According to r²SCAN, a (11-20)-oriented Au3BaSi surface in R3m (t_film = 13.5 Å) (remark: doubtful: the cells may differ in a second way, such as a distortion that only some of them made, so their differences needn't come from the stated change) has a N(E) within ~0.2 eV of EF of 0.387 states/eV per atom. According to HSE, a (010)-oriented NaO3 surface in Imm2 (t_film = 13.5 Å) has a N(E) within ~0.2 eV of EF of 0.217 states/eV per atom. According to r²SCAN, a (11-20)-oriented CoLa2Si surface in R3m (t_film = 6.1 Å) has a N(E) within ~0.2 eV of EF of 0.946 states/eV per atom. At the HSE level, the (001) surface of ScGe2 in Cmcm (9.4 Å film) shows a N(E) within ~0.2 eV of EF of 0.295 states/eV per atom. According to SG4, BiHgAs in R3m has a N(E) within ~0.2 eV of EF of 0.341 states/eV per atom and a Fermi velocity averaged over the Fermi surface of 7.829 10⁵ m/s. At the MS1 level, a (110)-oriented Ni4Ti surface in I4/m (t_film = 7.9 Å) shows a N(E) within ~0.2 eV of EF of 0.970 states/eV per atom. According to r²SCAN+SOC, the (110) surface of AuCu in Pm-3m (10.8 Å film) has a N(E) within ~0.2 eV of EF of 0.315 states/eV per atom. At the mBEEF level, a (10-10)-oriented Al3AuLa3Si2 surface in P-62m (t_film = 12.5 Å) shows a N(E) within ~0.2 eV of EF of 0.378 states/eV per atom. At the GGA-PBEsol level, a (110)-oriented SnAu surface in Pnma (t_film = 9.9 Å) (remark: doubtful) shows a N(E) within ~0.2 eV of EF of 0.389 states/eV per atom. At the rev-vdW-DF2 level, a (010)-oriented Ti2NbHfC4 surface in Cm (t_film = 6.3 Å) shows a N(E) within ~0.2 eV of EF of 0.463 states/eV per atom. At the HSE03 level, a (100)-oriented Al4Nb2La surface in I4/mmm (t_film = 10.5 Å) shows a N(E) within ~0.2 eV of EF of 0.562 states/eV per atom. At the LDA level, a (100)-oriented Zr4Mg5 surface in I4/mmm (t_film = 9.8 Å) (remark: doubtful) shows a N(E) within ~0.2 eV of EF of 0.775 states/eV per atom. At the HSE level, a (110)-oriented Cu2NiCo2 surface in I4mm (t_film = 6.9 Å) (remark: doubtful: the cells may be in different spin or electronic states, so their differences needn't come from the stated change) shows a N(E) within ~0.2 eV of EF of 0.176 states/eV per atom, a spin polarization near EF of -9.71 % and a largest local magnetic moment (spin contribution) of 2.152 μ_B. According to HSE, the (0001) surface of Hf6In2N in P-3m1 (20.4 Å film) has a N(E) within ~0.2 eV of EF of 0.696 states/eV per atom. According to rMS-RPBEl, a (100)-oriented Ga2Au2Y surface in I4/mmm (t_film = 6.0 Å) has a N(E) within ~0.2 eV of EF of 0.660 states/eV per atom. At the GGA-PBEsol level, a (110)-oriented In3Ag2 surface in C2/m (t_film = 9.0 Å) (remark: doubtful) shows a N(E) within ~0.2 eV of EF of 0.372 states/eV per atom.